Simulation summary

1. Ba2AgP [R-3m]: B1WC calculated Eg 1.37 eV
2. Mg2Ni [C2/m]: PBEsol calculated Eg 0.00 eV
3. Zr2S [P63/mmc, #194], -0.75% [0001] uniaxial strain: HSE06 calculated Eg 0.00 eV
4. Hg2SnSiAs4 [I-4], +1% biaxial strain in the (001) plane: SG4 calculated Eg 0.00 eV
5. InSe [C2/m, #12], -4.5% [001] uniaxial strain, lateral dimensions fixed: Hartree-Fock calculated Eg 7.00 eV [experiment: unstrained InSe (γ, R3m): band gap = 1.29 eV]
6. Si [C2/m]: PBEsol calculated Eg 0.15 eV [experiment: Si (cubic, Fd-3m): band gap = 1.11 eV]
7. HgCdS2 [Cm]: r2SCAN0 calculated Eg 2.07 eV
8. HfTiGe2C4 [P3m1, #156]: r2SCAN+D3(BJ) calculated Eg 1.49 eV
9. D019 WCo3 [P63/mmc, #194]: BEEF-vdW calculated Eg 0.00 eV
10. InNbO4 [P21212, #18]: GW (G₀W₀@r2SCAN) calculated Eg 3.63 eV
11. InGaSc2N4 [R3m, #160], in the InGaAl2N4 lattice: r2SCAN calculated Eg 2.20 eV
12. 27R-SiC, -3% [1-100] uniaxial strain: r2SCAN calculated Eg 1.95 eV [experiment: unstrained SiC (α (hexagonal), P63mc): band gap = 3.0 eV]
13. CsGeTeS2 [P1, #1]: HSE06 calculated Eg 2.00 eV
14. Mg2HgSeTe2 [Cm, #8], in the Cd2HgSeTe2 lattice: HSE06 calculated Eg 1.69 eV
15. AuCdI3 [C2/m]: N12-SX calculated Eg 1.80 eV
16. CrReFeAl [Pmmm, #47]: HSEsol calculated Eg 0.00 eV